Computed values

r²SCAN+rVV10 gives Ba2Si (No. 62) a density-of-states mass of the electrons of 0.30 mₑ, an electron mass in the lightest direction of 0.19 mₑ, an electron mass in the heaviest direction of 0.73 mₑ, an electrons' distance to the next band at their edge of 0.74 eV, a density-of-states mass of the holes of 0.65 mₑ and a hole mass in the lightest direction of 0.19 mₑ.
r²SCAN gives CaI2 (P-3m1) a density-of-states mass of the electrons of 2.32 mₑ, an electron mass in the lightest direction of 0.56 mₑ, an electron mass in the heaviest direction of 3.06 mₑ, an electrons' distance to the next band at their edge of 1.89 eV, a density-of-states mass of the holes of 1.13 mₑ and a hole mass in the lightest direction of 0.43 mₑ.